{"compound": "cubic MgPtTe", "space_group": "#216", "method": "DFT (LDA)", "density of states within about 0.4 eV of the Fermi level [states/eV per atom]": 0.179}
{"compound": "WSSe", "system": "Sb_W center (next to 4 S and 2 Se) in a sheet, with 25% antimony", "method": "r2SCAN+SOC", "work function [eV]": 5.30}
{"compound": "orthorhombic ordered PbSe0.25Te0.75", "space_group": "#47", "system": "Ga_Pb center (site 2 of 3), 1-in-16 replacement", "method": "optB88-vdW", "remark": "doubtful", "substitution energy [eV]": 0.81}
{"compound": "monoclinic La3Co3Ni3As5P", "space_group": "#3", "system": "widely separated impurity pair", "method": "DFT (LDA)", "remark": "doubtful: it includes the strain energy of another functional's geometry", "interaction energy of the pair (negative for attraction) [eV]": 0.164}
{"compound": "monoclinic Ga3Al3P4As2", "space_group": "#8", "system": "Ga_As^{0} center (site 2 of 2), cell size N_atoms = 36", "method": "DFT (r2SCAN)", "mean outward shift of the defect site's first shell of neighbours [Å]": 0.027, "largest shift of a host atom [Å]": 0.117}
{"compound": "trigonal Au3Ag3In2", "space_group": "#156", "method": "HISS", "computed band gap [eV]": 0.00}
{"compound": "trigonal IrCo", "space_group": "#164", "system": "(10-10) slab, d_slab = 9.2 Å", "method": "hybrid DFT (HSE06)", "net moment [μB per atom]": 1.29}
{"compound": "Mg10Zn3Ga3", "space_group": "P-62m", "system": "Cu substituting for Mg (next to 3 Ga, 2 Mg and 3 Zn), 1 in 20", "method": "DFT (r2SCAN)", "lattice constant a [Å]": 7.963, "lattice constant c [Å]": 5.528, "mean distance from the doped site to its 8 nearest neighbours [Å]": 2.652, "change in volume per atom [%]": -2.775}
{"compound": "MgAl2Se4", "space_group": "P-42m", "system": "neutral Al-on-Mg antisite, 28-atom cell", "method": "B1WC", "remark": "doubtful", "net spin moment of the cell [μB]": 0.250, "largest spin moment on one atom [μB]": 0.005}
{"compound": "triclinic Zr4N3", "space_group": "#2", "system": "Mo_Zr center (5-fold site), 1-in-16 replacement", "method": "WC", "density of states within about 0.4 eV of the Fermi level [states/eV per atom]": 0.422}
{"compound": "monoclinic La4Pd2Ag5", "space_group": "#10", "method": "DFT (PBEsol)", "remark": "without LO-TO splitting", "top optical phonon [cm⁻¹]": 167}
{"compound": "Fe4As4SbP3", "space_group": "Cm", "method": "MS0", "volume [Å³ per atom]": 14.5}
{"compound": "Pd6Cu5Ge", "system": "(010) slab, approximately 13 Å thick, indexed in the ordered unit cell, with Pt on the outermost Cu sites", "method": "DFT (LDA)", "density of states within about 0.2 eV of the Fermi level [states/eV per atom]": 0.556}
{"compound": "tetragonal HfTi4C2N3", "space_group": "#107", "system": "Nb_Hf center, 1-in-5 replacement", "method": "DFT (r2SCAN)", "density of states within about 0.4 eV of the Fermi level [states/eV per atom]": 0.327}
{"compound": "hexagonal NiCu", "space_group": "#194", "method": "DFT (r2SCAN)", "density of states within about 0.2 eV of the Fermi level [states/eV per atom]": 0.844, "mean Fermi velocity [10⁵ m/s]": 3.427}
{"compound": "monoclinic V9Ir", "space_group": "#12", "method": "DFT (r2SCAN)", "density of states within about 0.2 eV of the Fermi level [states/eV per atom]": 1.137}
{"compound": "monoclinic Be2HgZnSe4", "space_group": "#8", "system": "(010) slab, d_slab = 7.7 Å", "method": "HISS+SOC", "computed smallest direct gap [eV]": 3.103}
{"compound": "cubic MnCo7", "space_group": "#225", "system": "C_i^{0} center, cell size N_atoms = 32", "method": "DFT (PBEsol)", "density of states within about 0.4 eV of the Fermi level [states/eV per atom]": 1.391, "spin polarisation near the Fermi level [%]": -11.62, "largest spin moment on one atom [μB]": 1.832}
{"compound": "orthorhombic NbSiC2", "space_group": "#31", "system": "V_C^{0} center (next to 3 Nb and 1 Si), 32-atom supercell, elemental reference states", "method": "DFT (PBEsol)", "defect formation energy [eV]": 0.88}
{"compound": "tetragonal Ir3PtAl4", "space_group": "#123", "method": "PET-MAD-S 1.6 (machine-learned potential)", "lowest optical phonon at the zone centre (negative if imaginary) [cm⁻¹]": 55.52}
{"compound": "Y3RhZn2", "space_group": "P4/mmm", "system": "Co substituting for Rh, 1 in 4", "method": "optB88-vdW", "density of states within about 0.4 eV of the Fermi level [states/eV per atom]": 0.747, "spin polarisation near the Fermi level [%]": -2.52, "net spin moment of the cell [μB]": 0.365, "largest spin moment on one atom [μB]": 0.758}
{"compound": "tetragonal Ag2HgO4", "space_group": "#88", "method": "OFR2", "computed widest gap near the Fermi level [eV]": 0.862, "computed gap between filled and empty levels [eV]": 0.862}
{"compound": "monoclinic InAl3PAs3", "space_group": "#6", "system": "P_i^{0} center, 32-atom supercell, elemental reference states", "method": "DFT (r2SCAN)", "defect formation energy [eV]": 3.16}
{"compound": "tetragonal YMnCrSi2", "space_group": "#119", "method": "DFT (PBEsol)", "remark": "doubtful: the result may have an error that comes from the set-up or the analysis", "spin polarisation near the Fermi level [%]": 12.80}
{"compound": "CaAlAsO", "space_group": "P63mc", "method": "DFT (r2SCAN)", "hole mass (harmonic mean over directions) [m_e]": 0.347}
{"compound": "Cs4HgP2", "space_group": "R-3m", "system": "neutral Hg-on-P antisite, 28-atom cell", "method": "hybrid DFT (HSE06)", "computed widest gap near the Fermi level [eV]": 0.469, "net spin moment of the cell [μB]": 1, "largest spin moment on one atom [μB]": 0.071}
{"compound": "tetragonal Ti4CuGa5", "space_group": "#83", "system": "(101) slab, d_slab = 13.1 Å", "method": "hybrid DFT (HSE06)", "density of states within about 0.2 eV of the Fermi level [states/eV per atom]": 0.439}
{"compound": "monoclinic Ir3Cu4Al3", "space_group": "#10", "method": "PET-OMat-S (machine-learned potential)", "remark": "without LO-TO splitting", "top optical phonon [cm⁻¹]": 377}
{"compound": "hexagonal Ti2SnN", "space_group": "#194", "method": "PET-OMAD-S (machine-learned potential)", "lowest optical phonon at the zone centre (negative if imaginary) [cm⁻¹]": 66.08}
{"compound": "Mn3Cr3Fe5Si5", "space_group": "R3m", "method": "DFT (r2SCAN)", "remark": "doubtful", "volume [Å³ per atom]": 11.4}
{"compound": "rutile hafnium(IV) oxide", "system": "(001) slab, d_slab = 8.0 Å", "measured": "bulk HfO2 (amorphous): band gap = 5.7 eV (electron energy loss spectroscopy)", "method": "DFT (PBEsol)", "computed band gap [eV]": 3.24}
{"compound": "monoclinic ZrBrCl", "space_group": "#11", "system": "2D slab, 1 layer thick", "method": "PET-OMat-S+D3(BJ) (machine-learned potential)", "energy of formation [eV per atom]": -1.67}